Simulation summary

compound & symmetry & theory & result \\
\hline
Ca(OH)F & P213 & PBE0 & net magnetization 0.0 μB per atom \\
Ti3ON & No. 44 & r2SCAN & volume 11 A^3/atom \\